First-principles data

| Crystal | Symmetry | Case | Theory | Volume [Å³/atom] |
|---|---|---|---|---|
| trigonal Al6P2AsSb3 | P3m1, No. 156 | -3% biaxial strain in the (11-20) plane | r2SCAN | 24.2 |
| tetragonal InPdTiZr | P4mm, No. 99 | - | PBEsol | 18.1 |